Computed values

- the aqueous cleavage of the Si-O bond of Si(OH)2-O in the ring Si(OH)2O(SiH2O) (a cluster model of strained SiO2) by two HF, 3 further explicit waters, etchant at 1 mol/L, its parts already together, associative path: ωB97M-V/C-PCM//B3LYP-D4 (remark: this method missed its lab check) ΔGRC relative to isolated reactants (T = 25 °C) 28.6 kJ mol⁻¹, free energy of activation from the separated reactants to the first transition state at 25 °C (Si–F bond formation with 4 hydrogen transfers) 41.1 kJ mol⁻¹, Gibbs free energy of the intermediate (adduct) relative to the separated reactants at 25 °C -6.4 kJ mol⁻¹, Gibbs energy ΔG of the post-reactive complex relative to the reactants at infinite separation (25 °C) -95.9 kJ mol⁻¹
- wet chemical oxidation of the Ge-Si bond in SiGe (cluster model GeH2(SiH3)-SiH3) by aqueous H2O2, concerted (one-step) oxidation with 1 M etchant and no further explicit water molecules: LC-ωPBE-D3(BJ)/SMD//B3LYP-D4 (remark: this method missed its lab check) ΔGRC relative to isolated reactants (T = 25 °C) 26.9 kJ mol⁻¹, Gibbs free energy of the transition state (Ge–O and Si–O formation, Ge–Si and O–O cleavage) relative to the separated reactants at 25 °C 172.5 kJ mol⁻¹, Gibbs energy ΔG of the post-reactive complex relative to the reactants at infinite separation (25 °C) -401.8 kJ mol⁻¹
- Si–C bond breaking by HF2⁻ ions in aqueous solution for Si(OH)3–C6H5, a cluster model of an unexposed or plasma-treated low-k dielectric film, associative pathway, 3 additional explicit waters, etchant concentration 1 mol/L: ωB97M-V/C-PCM//B3LYP-D4 (remark: this method missed its lab check) ΔGRC relative to isolated reactants (T = 25 °C) 5.0 kJ mol⁻¹, ΔG of TS1 for Si-F bond formation at 25 °C with respect to the separate reactants 54.3 kJ mol⁻¹, Gibbs free energy of the intermediate (adduct) relative to the separated reactants at 25 °C 35.6 kJ mol⁻¹, free energy of the second transition state (Si–C bond breaking and hydrogen transfer) relative to the isolated reactants at 25 °C 127.2 kJ mol⁻¹, Gibbs energy ΔG of the post-reactive complex relative to the reactants at infinite separation (25 °C) -93.2 kJ mol⁻¹
- oxidation of the In–As bond in In(OH)2(H2O)-AsH2 (a cluster model of InAs) by aqueous H2O2 in the presence of H3O⁺, +3 explicit H2O, [preassociated etchant] = 1 M, stepwise oxidation: PBE0-D3(BJ)/SMD//B3LYP-D4 (remark: this method missed its lab check; includes the metal's uptake of water; the metal may hold too few waters) ΔGRC relative to isolated reactants (T = 25 °C) -56.2 kJ mol⁻¹, Gibbs energy of the first transition state relative to the separated reactants, As-O forms and O-O breaks, 25 °C 30.5 kJ mol⁻¹, Gibbs free energy of TS2 (In–O bond formation) relative to the separated reactants at 25 °C -307.6 kJ mol⁻¹, Gibbs energy of the second intermediate relative to the separated reactants (with the bond whole and a new group other than water on the metal after the oxidant has split, 25 °C) -320.7 kJ/mol
- aqueous cleavage of the Si-Si bond of SiF-Si across the dimer of a nine-atom cage cut from Si(100) and capped with H (a cluster model of silicon) by water, associative mechanism, in pure water, 3 extra water molecules treated explicitly: ωB97M-V/SMD//B3LYP-D4 (remark: this method missed its lab check) ΔGRC relative to isolated reactants (T = 25 °C) 22.3 kJ mol⁻¹, free energy of TS1 (Si–O formation with H transfer) relative to the isolated reactants at 25 °C 76.6 kJ mol⁻¹, Gibbs energy change from the separated reactants to the first intermediate (adduct) at 25 °C 61.6 kJ mol⁻¹, ΔG(TS2, Si–Si cleavage) vs. separated reactants at 25 °C 65.9 kJ mol⁻¹, second-intermediate free energy referenced to the free reactants (bond broken, entering group bonded to the centre, 25 °C) 58.2 kJ mol⁻¹, free energy of the third transition state (2 hydrogen transfers) relative to the isolated reactants at 25 °C 63.9 kJ mol⁻¹
- the aqueous cleavage of the Si-O bond of Si(OH)3-OH by water (helped by NH4⁺), 3 further explicit waters, etchant at 1 mol/L, associative path: LC-ωPBE-D3(BJ)/SMD//B3LYP-D4 (remark: this method missed its lab check) ΔGRC relative to isolated reactants (T = 25 °C) 21.2 kJ mol⁻¹, Gibbs free energy of the intermediate (adduct) relative to the separated reactants at 25 °C 89.4 kJ mol⁻¹, Gibbs energy ΔG of the post-reactive complex relative to the reactants at infinite separation (25 °C) 23.2 kJ mol⁻¹
- aqueous cleavage of the Zn-O bond of Zn(OH)(H2O)2-OGa(OH)2(H2O) (a cluster model of an oxide of In, Ga, Zn or Sn, such as IGZO or ITO) by oxalic acid, 3 extra explicit H2O, [etchant] = 1 M, incoming ligand coordinates to the metal first: r2SCAN-D4/SMD//B3LYP-D4 (remark: this method missed its lab check; includes the metal's uptake of water; the metal may hold too few waters; forms with a further bridge, which can be much lower, were left out) ΔGRC relative to isolated reactants (T = 25 °C) -73.1 kJ mol⁻¹, Gibbs free energy of the first intermediate (bond intact, new non-water ligand on the metal) relative to the separated reactants at 25 °C -77.0 kJ mol⁻¹, Gibbs free energy of TS2 (Zn–O bond formation) relative to the separated reactants at 25 °C -55.7 kJ mol⁻¹, Gibbs energy of the 2nd intermediate with respect to the infinitely separated reactants at 25 °C (bond retained, new group other than water coordinated to the metal) -76.4 kJ mol⁻¹, TS3 free energy vs. free reactants (Zn-O bond rupture, 25 °C) -49.5 kJ mol⁻¹
- the aqueous cleavage of the Si-N bond of SiF3-N(SiH3)2 (a cluster model of silicon nitride) by H3PO4, no further explicit waters, etchant at 1 mol/L, associative path: r2SCAN-D4/SMD//B3LYP-D4 (remark: this method missed its lab check) ΔGRC relative to isolated reactants (T = 25 °C) 29.0 kJ mol⁻¹, ΔG of TS1 for Si-O bond formation at 25 °C with respect to the separate reactants 32.3 kJ mol⁻¹, Gibbs energy change from the separated reactants to the first intermediate (adduct) at 25 °C 25.3 kJ mol⁻¹, ΔG‡(TS2, H transfer) measured from the separated reactants at 25 °C 34.3 kJ mol⁻¹, G(INT2, adduct) − G(separated reactants) at 25 °C 13.4 kJ mol⁻¹, TS3 free energy vs. free reactants (Si-N bond rupture, 25 °C) 23.7 kJ mol⁻¹
- cleavage of the Zr–O bond of the zirconium silicate cluster model Zr(OSiH3)2(OH)-OSiH3 by HF2⁻ in water, 3 extra explicit H2O, [etchant] = 1 M, incoming ligand coordinates to the metal first: r2SCAN-D4/SMD//B3LYP-D4 (remark: this method missed its lab check; includes the metal's uptake of water; the metal may hold too few waters; forms with a further bridge, which can be much lower, were left out) ΔGRC relative to isolated reactants (T = 25 °C) -42.4 kJ mol⁻¹, Gibbs energy at 25 °C of transition state 1 (Zr–F formation with Zr–O scission) with respect to the infinitely separated reactants 6.1 kJ mol⁻¹, Gibbs free energy of the first intermediate (bond intact, new non-water ligand on the metal) relative to the separated reactants at 25 °C -75.1 kJ mol⁻¹, ΔG of TS2 relative to the separated reactants (Zr–F formation and Zr–O cleavage, 25 °C) -35.1 kJ mol⁻¹, Gibbs energy of the 2nd intermediate with respect to the infinitely separated reactants at 25 °C (bond retained, new group other than water coordinated to the metal) -100.1 kJ mol⁻¹, ΔG‡ for H transfer via TS3 measured from the separated reactants at 25 °C -72.0 kJ mol⁻¹
- the aqueous cleavage of the Si-Si bond of SiHF-Si on an edge of a ten-atom cage cut from silicon and capped with H, as on a (100) face (a cluster model of silicon) by OH⁻ with N(CH3)4⁺, 3 further explicit waters, etchant at 1 mol/L, its parts already together, associative path: LC-ωPBE-D3(BJ)/SMD//B3LYP-D4 (remark: this method missed its lab check) ΔGRC relative to isolated reactants (T = 25 °C) 19.5 kJ mol⁻¹, Gibbs energy change from the separated reactants to the first intermediate (adduct) at 25 °C -27.8 kJ mol⁻¹, second-intermediate free energy referenced to the free reactants (bond broken, entering group bonded to the centre, 25 °C) -12.8 kJ mol⁻¹, ΔG‡ for H transfer via TS3 measured from the separated reactants at 25 °C -10.6 kJ mol⁻¹, Gibbs energy ΔG of the post-reactive complex relative to the reactants at infinite separation (25 °C) -97.5 kJ mol⁻¹
- Zn(OH)(H2O)2–TeH + H2O (aqueous Zn–Te cleavage, ZnTe cluster model), +3 explicit H2O, pure H2O, hydrolysis: LC-ωPBE-D3(BJ)/SMD//B3LYP-D4 (remark: this method missed its lab check; includes the metal's uptake of water; the metal may hold too few waters) ΔGRC relative to isolated reactants (T = 25 °C) -5.6 kJ mol⁻¹, Gibbs energy ΔG of the post-reactive complex relative to the reactants at infinite separation (25 °C) 39.3 kJ mol⁻¹
- H3PO4-mediated In–N bond scission in the InN model cluster InCl2(H2O)-NHIn(OH)2(H2O) in water, 3 extra explicit H2O, [etchant] = 1 M, incoming ligand coordinates to the metal first: ωB97M-V/SMD//B3LYP-D4 (remark: this method missed its lab check; includes the metal's uptake of water; the metal may hold too few waters; forms with a further bridge, which can be much lower, were left out) ΔGRC relative to isolated reactants (T = 25 °C) -58.7 kJ mol⁻¹, ΔG of TS1 for In-O bond formation at 25 °C with respect to the separate reactants -53.1 kJ mol⁻¹, Gibbs free energy of the first intermediate (bond intact, new non-water ligand on the metal) relative to the separated reactants at 25 °C -82.6 kJ mol⁻¹, Gibbs free energy of TS2 (In–O bond formation) relative to the separated reactants at 25 °C -74.4 kJ mol⁻¹, Gibbs energy of the 2nd intermediate with respect to the infinitely separated reactants at 25 °C (bond retained, new group other than water coordinated to the metal) -75.3 kJ mol⁻¹, Gibbs energy of the third transition state relative to the separated reactants (In-N breaks, In-O breaks and H transfer, 25 °C) -10.7 kJ/mol